First-principles data

## InGaPSb (Pmmm)
DFT (PBEsol) results
formation energy: 0.21 eV per atom